Computed values

Q: What does r2SCAN give for Pd₂S₄Th (I4₁/a)?
A: The bulk modulus K is 101 GPa.

Task: estimate the r2SCAN result for schafarzikite-type O₄Sb₂Zn (temperature: 300).
Answer: κ_ph ∥ c (300 K, BTE, r2SCAN) 2.67 W/m·K

Task: estimate the r2SCAN result for the (010) surface plane of AsBCa₁₆N₃₂Si₁₄ (P2) (remark: may be polar).
Answer: surface energy γ 1.7 J/m2

Q: What does Boltzmann equation in r2SCAN give for ordered Ga₀.₅Al₀.₅F₃ (R-3) (temperature: 300)?
A: The Tr(κ_L)/3 (r2SCAN, T = 300 K) is 12.6 W/m·K, the lattice thermal conductivity along the least conductive direction at room temperature (BTE, r2SCAN) is 11.09 W/m·K, the κ_ph anisotropy ratio (max/min, 300 K, r2SCAN-BTE) is 1.41, the mean ratio of phonon line width to phonon frequency at room temperature (DFT-BTE, r2SCAN) is 1.45 % and the off-diagonal fraction κ_OD/κ_L at room temperature (BTE, r2SCAN) is 2.87 %.

Task: estimate the HSE06 result for Au₃Bi₂Ni₂Sc₅Sn₃ (Imm2).
Answer: theoretical bandgap 0.0 eV

Task: estimate the r2SCAN result for AgAl5 (P63/mmc).
Answer: ρ_calc 4.16 g/cm3, energy relative to the most stable decomposition products 13 meV/atom, cohesive energy (E_coh) 3.47 eV per atom and D(E_F) 0.36 per eV per atom

Task: estimate the DD-RSH-CAM with spin-orbit coupling result for PbZrMoO6 (R3m).
Answer: theoretical bandgap 3.7 eV

Q: What does strained cells' stresses (r2SCAN+rVV10) give for AgTe₄ (C2) (temperature: 600, bands: hse06, carriers: electrons, doping: 19)?
A: The input longitudinal modulus for the AMSET calculation is 49 GPa.